Compound	Method	Remark	Result
the gas-phase reaction In(NMe2)2 → In(NMe2) + NMe2	ωB97M(2)//PBE0-D3(BJ)	not checked against measurements	bond dissociation enthalpy at 298 K 63.5 kJ/mol
the gas-phase reaction ZnMeEt → ZnEt + Me	ωB97M-V//PBE0-D3(BJ)	this method missed its lab check	bond dissociation enthalpy at 298 K 305.1 kJ/mol; Gibbs energy of reaction at 298 K and 1 bar 262 kJ/mol; Gibbs energy of reaction at 500 K and 1 bar 230 kJ/mol; Gibbs energy of reaction at 700 K and 1 bar 199 kJ/mol
the gas-phase reaction Ti(tBu)(NMe2)3 → Ti(NMe2)3 + tBu	ωB97M-V//PBE0-D3(BJ)	unsure, as CCSD(T) disagrees	bond dissociation enthalpy at 298 K 215.1 kJ/mol; Gibbs energy of reaction at 298 K and 1 bar 153 kJ/mol; Gibbs energy of reaction at 500 K and 1 bar 111 kJ/mol; Gibbs energy of reaction at 700 K and 1 bar 70 kJ/mol
gas-phase reaction IrCp(CO)(NH3) → IrCp(NH3) + CO	ωB97M-V//PBE0-D3(BJ) in PySCF	not checked against measurements	bond dissociation enthalpy at 298 K 251.5 kJ/mol
the gas-phase reaction FeBr → Fe + Br	PBE0-D3(BJ)	a ground state's spin is unsure	bond dissociation enthalpy at 298 K 287.9 kJ/mol; reaction entropy at 298 K and 1 bar 95 J/(mol K)
gas-phase reaction MoCpEt(CO)3 → MoEt(CO)3 + Cp	ωB97M(2)//PBE0-D3(BJ)	not checked against measurements	bond dissociation enthalpy at 298 K 421.2 kJ/mol
gas-phase reaction NHCl2 → NHCl + Cl	ωB97M-V//PBE0-D3(BJ)	not checked against measurements	bond dissociation enthalpy at 298 K 201.2 kJ/mol; Gibbs energy of reaction at 298 K and 1 bar 162 kJ/mol; Gibbs energy of reaction at 500 K and 1 bar 135 kJ/mol; Gibbs energy of reaction at 700 K and 1 bar 108 kJ/mol
the gas-phase reaction Co(CO)2(NO)(SMe2) → Co(CO)2(NO) + Me2S	ωB97M-V//PBE0-D3(BJ)	this method missed its lab check; spin-contaminated	bond dissociation enthalpy at 298 K 101.2 kJ/mol; Gibbs energy of reaction at 298 K and 1 bar 52 kJ/mol; Gibbs energy of reaction at 500 K and 1 bar 16 kJ/mol; Gibbs energy of reaction at 700 K and 1 bar -19 kJ/mol